## In₂CS (I4̄2d, No. 122)
r2SCAN results
direction-averaged hole mass m_h (harmonic mean): 0.216 m_0
median optical transition energy: 5.026 eV

## Hf₄TiBN₄ (I4/m, No. 87)
MACE-MPA-0 (machine-learned potential) results
wavenumber of the lowest-lying optical phonon at the Brillouin zone centre (negative if imaginary): 112.6 cm⁻¹

## ordered Si₀.₁₂₅Ge₀.₈₇₅ (P4̄m2, No. 115), +3% uniaxial strain along [001], other dimensions held
Tersoff (force field) results
strain-induced change in total energy: 8.393 meV atom⁻¹
σ_uniaxial (tensile > 0): 3.958 GPa

## AuS₂Cl (C222₁, No. 20)
PET-OMat-S+D3(BJ) (machine-learned potential) results
G_Hill: 8.15 GPa
modulus of elasticity (Hill average): 21.38 GPa
isotropic Poisson ratio (VRH): 0.312